Calculated properties

Within r2SCAN molecular dynamics, the recoil ejection of WCl from the surface of (110) surface of tungsten, initially bare, with 10.6 chlorine atoms added per square nanometer (recoil: 10.86 eV to whole WCl, direction: outward normal, W-W bonds to surface: 10, depth of group's W below highest atom: 2.38 Å, cell: 0.85 nm², temperature: 0 K, one trajectory) is found to have a magnetic moment summed over the atomic spheres of the WCl at 16.95 fs of 0.00 μB, a magnetic moment summed over the atomic spheres of the WCl at 35.48 fs of 0.00 μB, a magnetic moment summed over the atomic spheres of the WCl at 55.93 fs of 1.18 μB, a magnetic moment summed over the atomic spheres of the WCl at 77.99 fs of 2.45 μB, a magnetic moment summed over the atomic spheres of the WCl at 106 fs of 3.21 μB and a magnetic moment summed over the atomic spheres of the WCl at 141.72 fs of 3.11 μB.
The etch step (*Si)(*SiH)2Si(OH) + H2O(g) + NH3(g) → (*SiH)2Si(OH)2 + *SiH + NH3(g) (H2O breaking the Si-Si back bond, with NH3 as the proton's relay) on Si(110), with one H on each top Si atom (1.25 nm² cell) was studied in HSE06-D3(BJ)//r2SCAN+rVV10 (remark: its k-points omit Γ, so the gap may be too wide; the saddle covers only a later part of the step), where its theoretical band gap of the thin slab at the transition state, including surface states equals 2.48 eV.
Vacancy-assisted vanadium migration in tungsten disilicide (WSi2) [I4/mmm] (at a W lattice site with a paired W vacancy, rich limits bounded by the pure elements or by spontaneously forming vacancies, no competing compounds included) was studied in optB86b-vdW on r2SCAN geometries (remark: the same calculation in r2SCAN missed its lab check; may not be converged with the cell's size; an upper bound; diffusion in real samples may be far faster), where its Q with thermal equilibrium vacancies (W-rich limit) equals 9.44 eV and its Q with thermal equilibrium vacancies (Si-rich limit) equals 8.52 eV.
Cl on O's site next to Si on Al's site in alpha-Al2O3 [R-3c] (charge +1, spin 1/2, about C1 symmetry, nucleus: Cl with 3 Al at 2.12 to 2.23 Å and 1 Si at 2.38 Å, part of the defect, 2.38 Å from the atom with the most spin) was studied in PBEsol on HSE06 geometries (remark: this charge is never the stable one; the sign means little, as η is near 1), where its ³⁵Cl quadrupole coupling constant equals 13.6 MHz.
Within r2SCAN+rVV10//rev-vdW-DF2, atomic H adlayer on Al-terminated Ni2Al3(10-11) (A = 1.21 nm²) (remark: not checked against measurements) is found to have an E_f per adsorbate at 0.8 nm⁻² (average, referenced to H2(g)) of -0.48 eV, an E_f per adsorbate at 4.1 nm⁻² (average, referenced to H2(g)) of -0.36 eV, an E_f per adsorbate at 10.8 nm⁻² (average, referenced to H2(g)) of -0.23 eV and an E_f per adsorbate at 12.4 nm⁻² (average, referenced to H2(g)) of -0.24 eV.
Within r2SCAN, Rh_Ta in Ta2AlC [P6_3/mmc] is found to have a local magnetic moment on Rh of 0 μB, a relaxation volume ΔV_rel of -2.0 Å3, a closest Rh-C contact of 2.30 Å and a closest Rh-Al contact of 2.61 Å.
Within r2SCAN+rVV10//rev-vdW-DF2, adsorbed Co(CO)3(NO) on CoSi(100) (mixed Co/Si termination, H precoverage 12.8 nm⁻²) (A = 1.17 nm²) (remark: the same calculation in rev-vdW-DF2 missed its lab check on clean surfaces; the layer rearranges into a higher form than its reference, and a lower one may exist; an adsorbed state may be short-lived; it may split as it lands; the slab's lower magnetic state isn't used) is found to have an E_ads (negative if bound) of -1.11 eV.
Cl_Sb in Al8SbAs7 [F-43m] (ordered alloy, chemical potentials referenced to the elemental phases) was studied in HSE06 (remark: not checked against measurements), where its defect formation energy at mid-gap equals 0.04 eV, its preferred defect charge q with the electron chemical potential at mid-gap equals 2 e, its defect formation energy of the +2 charge state for EF at the valence band edge equals -1.62 eV, its defect formation energy of the +1 charge state for EF at the valence band edge equals -0.33 eV and its defect formation energy of the 0 charge state for EF at the valence band edge equals 1.06 eV.
Within HSE06 ΔSCF on r2SCAN geometries, an O atom (of a hydroxyl; neighbours In at 2.16 Å (which has 5 O), In at 2.29 Å (6 O), In at 2.46 Å (6 O); H at 0.972 Å; 0.97 Å from the defect) at interstitial H (charge +1; as a hydroxyl; nearest metals In at 2.7 Å, In at 2.7 Å, In at 2.7 Å, In at 3.2 Å and In at 3.2 Å) in a-In–Ga–Zn–O with cation ratio In:Ga:Zn = 10:1:1 (remark: a learned potential made the glass; the structure isn't a minimum in HSE06; without the cell's charged background, about 0.2 eV higher per unit of positive charge) is found to have an O 1s XPS binding energy shift vs. the mean over O atoms in the defect-free film of 1.61 eV.
Within r2SCAN ΔSCF on HSE06 geometries, an O atom (bonded to 3 Al at 1.74 to 1.84 Å; 3.3 Å from the defect's centre; 1.4 Å into the amorphous Al2O3 from the interface at the N face (000-1) of Al0.25Ga0.75N) at an N dangling bond (backed by two Ga and one Al) with O in place of the N (charge 0; 1.2 Å into the Al0.25Ga0.75N from the interface at the N face (000-1) of Al0.25Ga0.75N) in a stack of Al2O3 layer on the (0001) surface of Al0.25Ga0.75N (remark: atoms' shifts narrowly missed their lab check; one small model of the interface; the glass has partly ordered) is found to have an O 1s CLS vs. mean BE inside defect-free a-Al2O3 of 0.16 eV.
Within harmonic transition-state theory on optB88-vdW//rev-vdW-DF2, dissociation of adsorbed C2H4 into CH2CH* and H* on Al-terminated NiAl(100) (remark: the same calculation in rev-vdW-DF2 missed its lab check on barriers) is found to have a 200 °C forward rate constant, log10(k/s⁻¹) of 0.4, a 300 °C forward rate constant, log10(k/s⁻¹) of 2.6, a 400 °C forward rate constant, log10(k/s⁻¹) of 4.1, a log10 of the reverse rate constant in s⁻¹ at 300 °C, per site at unit coverages of 2.3 and a log10 of the fraction of gas-phase collisions with the surface that lead to reaction at 300 °C of 0.0.
An O atom (bonded to 3 Ga; 3.69 Å from the defect) at interstitial H (charge -1; as a hydroxyl; nearest metals Ga at 2.5 Å, Ga at 2.5 Å, Ga at 2.7 Å, Ga at 2.9 Å and Ga at 3.1 Å) in am-Ga2O3 was studied in LAK on r2SCAN geometries (remark: such values missed their lab check; a learned potential made the glass; metals trap two of the electrons), where its ¹⁷O quadrupolar coupling constant C_Q equals 5.23 MHz.
Within RPBE//r2SCAN+rVV10, the ligand transfer F* + Ga(CH3)3 → CH3* + GaF(CH3)2, which hands CH3 to a top Zr atom (originally bonded to 6 F) on (-111)-oriented β-ZrF4 surface (cell area 1.80 nm²) (remark: not checked against measurements) is found to have an energy of the deepest minimum found relative to the separated reactants of 0.68 eV and a reaction energy from the most strongly bound state found to the separated products of 0.50 eV.
Within r2SCAN ΔSCF on r2SCAN+rVV10 geometries, a C atom (bonded to 3 F and C; one of 2 alike) of intact adsorbed hexafluoroacetylacetone (enol) on p(2×2) asymmetric-dimer reconstruction of clean Ge(100) (adsorbate coverage of 0.78 per nm²) (remark: not checked against measurements; less sure, as electrons probably drifted into a level that the hole pulls down) is found to have a core-level C 1s binding-energy shift relative to C bonded to 3 F and C in gaseous Hhfac, a mean over 2 such atoms of -2.43 eV and a final-state (screening) part of the C 1s shift (relative to C bonded to 3 F and C in gaseous Hhfac, a mean over 2 such atoms) of -1.74 eV.
wurtzite ZnO with Zr on 2.08% of the cation sites and compensating vacancies on 2.08% of the cation sites (stress-free, one quasi-random Zn46ZrO48 cell) was studied in r2SCAN+rVV10, where its crystal volume per cation-sublattice site equals 23.41 Å3, its c/a ratio equals 1.582 and its mean wurtzite internal parameter u equals 0.3865.
gaseous InMe3(NCMe) (name: (acetonitrile)trimethylindium) was studied in G0W0@ωB97X-D3(BJ)//ωB97X-D3(BJ) (remark: not checked against measurements), where its negative of the energy of occupied level 8 relative to vacuum, counted from the highest, degenerate levels grouped equals 20.5 eV, its negative of the energy of occupied level 9 relative to vacuum, counted from the highest, degenerate levels grouped equals 20.9 eV, its negative of the energy of occupied level 10 relative to vacuum, counted from the highest, degenerate levels grouped equals 22.6 eV, its negative of the energy of occupied level 11 relative to vacuum, counted from the highest, degenerate levels grouped equals 22.8 eV, its negative of the energy of occupied level 12 relative to vacuum, counted from the highest, degenerate levels grouped equals 25.9 eV and its negative of the energy of occupied level 13 relative to vacuum, counted from the highest, degenerate levels grouped equals 29.7 eV.
ZrO2 in the monoclinic P21/c phase, Y substituting on 3.12% of cation sites and H on 1.56% of anion sites (zero stress, one Zr31YO63H special quasirandom structure (SQS)) was studied in PBEsol (remark: not checked against measurements), where its mean electronic dielectric constant equals 5.27.
The reaction O-Al(OH)(OiPr)* + H2O → O-Al(OH)2* + iPrOH (co-reactant's ligand exchange; following O-H* + AlMe2(OiPr) → O-AlMe(OiPr)* + CH4 and then O-AlMe(OiPr)* + H2O → O-Al(OH)(OiPr)* + CH4; the grafted Al is bonded to one O and one OH of the surface) on α-cristobalite SiO2(101) at a hydroxyl coverage of 4.9 nm⁻² (one OH per silanol Si) (simulation cell of area 1.63 nm²) was studied in transition-state theory on r2SCAN+rVV10 (remark: this method missed its lab check on barriers; the products lie above the transition state), where its log10 of the rate constant (s⁻¹) for reaction from the adsorbed state at 100 °C equals 10.0, its log10 of the rate constant (s⁻¹) for reaction from the adsorbed state at 200 °C equals 10.6, its log10 of the rate constant (s⁻¹) for reaction from the adsorbed state at 300 °C equals 10.9 and its log10 of the rate constant (s⁻¹) for reaction from the adsorbed state at 400 °C equals 11.2.
an intermediate of the gas-phase ligand exchange Hf(CH3O)4 + SiH3N(CH3)2 → Hf(N(CH3)2)(CH3O)3 + SiH3OCH3 (singlet, with both the old and the new bonds) was studied in ωB97M-V//ωB97X-D3(BJ) (remark: not checked against measurements), where its relative enthalpy at 298 K (vs. separated reactants) equals -58.7 kJ/mol.
one H2O molecule on free-standing graphene with a six-atom pore (one ring) (dissociated, chemisorbed) was studied in RPBE-D3(0) on r2SCAN+rVV10 geometries (remark: one such state, which may not be the lowest), where its largest antiparallel atomic moment, magnitude in the PAW sphere equals 0.52 μB and its largest magnitude among the atomic moments, PAW sphere equals 0.52 μB.
Within HSE06 on r2SCAN geometries, a Zn atom (bonded to 4 O; 2.77 Å from the defect) at an O vacancy (charge 0; the missing O was bonded to 1 Ga and 2 Zn; nearest metals Zn at 1.6 Å, Zn at 1.6 Å, Ga at 2.4 Å, Zn at 2.7 Å and Zn at 2.8 Å) in amorphous Ga-Zn oxide (Ga:Zn = 1:5) (remark: such values missed their lab check; a learned potential made the glass) is found to have a ⁶⁷Zn C_Q of 20.4 MHz.
TiRuP [P-62m] was studied in RPBE (remark: not checked against measurements; the lattice has imaginary phonons at 295 K in one or more functionals), where its total Fermi surface area, summed over both spins equals 20.8 Å⁻², its mean Fermi velocity vF equals 2.07 ×10⁵ m/s and its Fermi-level DOS per atom equals 1.09 states/(eV atom).
Within HSE06, Ti_In in InAl3As4 [P-43m] (chemically ordered alloy) is found to have a nearest-neighbor Ti-As distance (charge state +1) of 2.48 Å, a distance of the Ti atom from the lattice site, charge +1 of 0.02 Å, a nearest-neighbor Ti-As distance (charge state 0) of 2.53 Å, a distance of the Ti atom from the lattice site, charge 0 of 0.01 Å, a nearest-neighbor Ti-As distance (charge state -1) of 2.57 Å and a distance of the Ti atom from the lattice site, charge -1 of 0.01 Å.
the reaction SiH3N(CH3)2* → SiH2N(CH3)2* + H* on Si-terminated MnP-type RhSi(011) (axes b < a < c) precovered with 3.8 CH2CHCH2 per nm² (A = 1.58 nm²) was studied in harmonic transition-state theory on RPBE//rev-vdW-DF2 (remark: the layer has a lower arrangement that the search missed; the layer rearranges into a higher form than its reference, and a lower one may exist; any barrier to entering the layer is left out; may be too fast, as any rise to the separated fragments isn't counted), where its log₁₀ of the reaction probability per gas-surface collision at 300 °C, without blocking by the layer equals -9.4.
isolated Mg(ads) at step B (triangular microfacet) of Rh(111) was studied in transition-state theory on PBEsol (remark: the same calculation in r2SCAN+rVV10 missed its lab check on barriers; only a scale, as the barrier is under 3 kT), where its terrace diffusion hop rate per path at 100 °C equals 1.9e+11 s⁻¹, its terrace diffusion hop rate per path at 250 °C equals 4e+11 s⁻¹ and its terrace diffusion hop rate per path at 400 °C equals 6.1e+11 s⁻¹.
Within r2SCAN+rVV10 on r2SCAN geometries, one impact of a neutral 75 eV Ar atom on uncovered Cu(111) substrate (incidence: normal, aim offset: 0.1 Å from the highest Cu, impact parameters: 0.10 Å (Cu, top) and 1.36 Å (Cu, 2.1 Å below top), slab: 0 K) (remark: not checked against measurements; the pseudopotentials make the closest collision's repulsion too high; one trajectory, not a mean) is found to have a permanent energy change of the relaxed substrate and any sputtered or scattered species at rest, referenced to the unbombarded substrate and free projectile of 1.93 eV.
The reaction Zn-O + HBr → Zn-Br + H-O of one molecule with one Zn-O bond in InGaZnO4 in non-crystalline form (one typical scissile bond of 1.98 Å, first coordination shell of the attacked Zn: 4 O, of the leaving O: 3 Zn, 1 In at 86°, 109° and 114° from the bond) was studied in r2SCAN+rVV10 (remark: this method missed its lab check on reaction energies; a learned potential made the glass; other bonds change too; the search is unsure in glasses with a metal; the molecule falls apart with no barrier; the attacked bond doesn't fully break; includes a lasting rearrangement of the glass), where its free energy change of the reaction at 25 °C with every gaseous species at 1 bar equals 1.72 eV, its free energy change of the reaction at 400 °C with every gaseous species at 1 bar equals 2.33 eV and its free energy change of the reaction at 900 °C with every gaseous species at 1 bar equals 3.12 eV.
Interstitial Ta in MgAl2O4 spinel [Fd-3m] was studied in r2SCAN with HSE06 band edges (remark: a lower state may be missing; an unsure finite-size correction; such peaks were too low in GaN), where its photoluminescence peak energy for radiative recombination of a valence-band hole with the defect in charge state +3 equals 2.30 eV.
Zn_i in zinc blende SiGe (an ordered alloy, charge +1, spin 1/2, about Td symmetry, nucleus: Ge with 4 Si at 2.40 to 2.41 Å, 4.9 Å from the atom with the most spin, mean of 4 alike) was studied in HSE06, where its spin-up minus spin-down electron count in the atom's Voronoi cell equals 0.040 electrons, its site-projected net spin of s character (PAW sphere) equals 0.008 electrons and its site-projected net spin of p character (PAW sphere) equals 0.020 electrons.
the decomposition of adsorbed Ir(cyclo[C(CHCH3)CHCHCHCH])(1,5-cyclooctadiene) to adsorbed Ir(1,5-cyclooctadiene) and adsorbed cyclo[C(CHCH3)CHCHCHCH] on the (211) surface of iridium (cod: 1,5-cyclooctadiene) was studied in harmonic transition-state theory on RPBE//rev-vdW-DF2, where its log10 of the reverse rate constant in s⁻¹ at 300 °C, per site at unit coverages equals -5.6.
Within HSE06 ΔSCF on r2SCAN+rVV10 geometries, an S atom (bonded to 2 C, and to Ti of the surface) of intact adsorbed thiophene on clean (101)-oriented anatase-type TiO2 surface (adsorbate coverage of 0.86 per nm²) (remark: its lab check passed, but had no case like this) is found to have a S 2p3/2 core-level binding energy (CLBE, from the surface's pre-adsorption vacuum level, aligned to one measured peak) of 169.55 eV.
a regular Hf-O bond near the interface of amorphous HfO2 on monolayer WS2 (2.2 Å into the amorphous HfO2 from interface 1, total charge 0, reaction: Hf-O + HF → Hf-F + H-O) was studied in HSE06+D3(BJ) (remark: one path at one site in one model; a doubtful saddle; no saddle lies above both ends; not checked against measurements), where its transition-state energy relative to the isolated neutral site and gas-phase HF equals 0.26 eV.